Formula, Symmetry, System, expt., Method, Remark, Result
Ba₂InPaS₆, "P2₁/c, No. 14", -, -, DFT-HSE06, -, calculated band gap 2.67 eV
(311) SbS₂ surface, "C2/m, No. 12", -, -, r²SCAN+rVV10, -, surface energy σ 0.36 J/m²
Sn₂Ge, "P4₂/ncm, No. 138", temperature: 300, -, DFT-r2SCAN, -, "highest principal lattice thermal conductivity (LTC) at 300 K from an r2SCAN phonon BTE calculation 15.66 W m⁻¹ K⁻¹; average lattice thermal conductivity κL at 300 K without isotope scattering (Boltzmann transport equation, r2SCAN) 15.35 W m⁻¹ K⁻¹; r2SCAN BTE 4ph share of heat-carrying phonon scattering at T = 300 K 11.1 %; phonon mean free path at 50% cumulative lattice thermal conductivity at 300 K (BTE, r2SCAN) 544.3 nm; aa component of the lattice thermal conductivity tensor at 300 K (BTE with r2SCAN force constants) 15.66 W m⁻¹ K⁻¹; lattice contribution to the thermal conductivity along b at 300 K (Boltzmann transport, r2SCAN meta-GGA) 15.66 W m⁻¹ K⁻¹"
MgAuSeI, "Pmc2₁, No. 26", -, -, HSEsol, -, calculated band gap 3.67 eV
SrCdSn₂O₆, "R-3, No. 148", "bands: hse06, direction: fastest, kelvin: 300, field: 300, length: 50", -, ensemble Monte Carlo (on r²SCAN's valleys corrected by HSE06), still rising where the simulation ends, "electron vd,max 2.26 10⁷ cm/s"
ScIrSe3, Pnma, -, -, DFT-r2SCAN, -, volume per atom 20.1 Å^3/atom
V2O5, C2/m, -, V2O5 (Pmmn): bulk modulus = 50 GPa, r²SCAN+U, -, K0 63 GPa
ZnAl₂SnAs₄, "I-42m, No. 121", -, -, "PBEsol, with the gap widened to HSE06's", -, high-frequency dielectric constant with the band gap corrected to the HSE06 value 10.1; static dielectric constant ε0 with a scissor correction to the HSE06 gap 12.1
Sc6Si10O29, P-1, -, -, DFT-r2SCAN, -, formation energy -3.30 eV/atom
benitoite-type BaZrSi₃O₉, -, -, -, "r²SCAN, at 300 K with vibrations", -, "mean atomic volume at T = 300 K (r²SCAN, lattice vibrations included) 14.43 Å^3/atom"
MgHfF6, Fm-3m, -, -, DFT-HSE06, -, "phonon thermal conductivity along a at 300 K from the BTE with HSE06 force constants 3.75 W m⁻¹ K⁻¹; lattice contribution to the thermal conductivity along b at 300 K (Boltzmann transport, HSE06 hybrid functional) 3.75 W m⁻¹ K⁻¹; lattice part of the thermal conductivity parallel to c at 300 K (Boltzmann transport theory, HSE06 hybrid DFT) 3.75 W m⁻¹ K⁻¹; phonon mean-free-path at a normalised accumulated thermal conductivity of 0.5 at 300 K (Peierls–Boltzmann equation, HSE06) 5.5 nm; HSE06-BTE average κ_lat at 300 K with no isotope scattering 3.77 W m⁻¹ K⁻¹; four-phonon scattering rate normalized to the total rate for heat-carrying phonons at 300 K (BTE at the HSE06 level) 26.9 %"
K₃TmO₃, "C2/m, No. 12", -, -, DFT-HSE06, 4f levels left out, calculated band gap 3.65 eV
ordered Mg₀.₅Hg₀.₁₂₅Cd₀.₃₇₅, "I4/mmm, No. 139", -, -, DFT-r2SCAN, -, volume per atom 20.7 Å^3/atom
KBeP, Pnma, -, -, r²SCAN+rVV10, -, modulus of elasticity in shear 17 GPa; Young's modulus E 43 GPa
Nb₁₇V₆Tc₈O₁₆, "P4/mmm, No. 123", -, -, DFT-r2SCAN, -, K0 261 GPa
Rb₃Ca₂VMo₂O₁₂, "Cc, No. 9", -, -, DFT-r2SCAN, -, formation energy -2.61 eV/atom